DFT results

rev-vdW-DF2 run on Nb3TiC2Ge2 in P3m1 (remark: doubtful: it includes the strain energy of another functional's geometry) finished: formation energy = -0.64 eV/atom